Computed values

| Compound | Space group | System | Method | Remark | Result |
|---|---|---|---|---|---|
| platinum silicide | Pnma | self-supporting film (orientation (010), thickness 1.08 nm), 6 atomic layers thick, [100] transport direction, T = 300 K | PBEsol on rescaled r2SCAN geometries | not checked against measurements | ballistic Landauer conductance per width 5.77 G₀/nm; conductance per unit cross-section in the ballistic limit 0.415 ×10¹⁵ S/m²; bulk-normalized ballistic conductance per area 0.922; fraction of bulk conductivity at the same constant scattering time 0.550 |
| amorphous In-Ga oxide (In:Ga = 1:1) | - | In atom (bonded to 4 O; to 5 O without the defect; 2.25 Å from the defect) at an O vacancy holding two H (charge +2; as one H on metal and a hydroxyl; the missing O was bonded to 2 In and 1 Ga; nearest metals Ga at 1.9 Å, In at 2.3 Å, In at 2.3 Å, Ga at 3.6 Å and In at 3.7 Å) | HSE06 on r2SCAN geometries | such values missed their lab check, which had only other elements; a learned potential made the glass | C_Q (e²qQ/h) of ¹¹⁵In -253 MHz |
| Si–N bond cleavage in the silicon nitride cluster model Si(NH$_2$)$_3$-NH$_2$ by two HF molecules in aqueous solution | - | 3 more waters included explicitly, 1 mol dm⁻³ etchant with its components already associated, proceeds associatively | ωB97M-V/SMD//B3LYP-D4 | this method missed its lab check | G(product complex) − G(separated reactants) at 25 °C -119.2 kJ mol⁻¹ |
| gaseous TeCl3 | - | name: tellurium trichloride | binary-encounter-Bethe (BEB) theory on Hartree-Fock orbitals with an ωB97M-V threshold | not checked against measurements | maximum total electron ionization cross section σ$_{max}$ 13.6 Å²; electron energy at the ionization cross section maximum 67 eV |